Calculated properties

crystal	system	theory	force pulling the Si back (at 4.98 fs) [eV/Å]	force pulling the Si back (at 10.49 fs) [eV/Å]	force pulling the Si back (at 15.54 fs) [eV/Å]	force pulling the Si back (at 22.23 fs) [eV/Å]	force pulling the Si back (at 30.23 fs) [eV/Å]	force pulling the Si back (at 39.55 fs) [eV/Å]
4H-SiC(0001̄) with each top-layer C atom saturated by one H	recoil ejection of Si from the surface, Si sitting 1.70 Å below the top atom, 4-fold coordinated to substrate C, one run after a 17.81 eV kick straight out along the normal, lateral cell area 0.98 nm², 0 K	r²SCAN molecular dynamics	6.61	3.92	4.13	6.08	4.97	4.19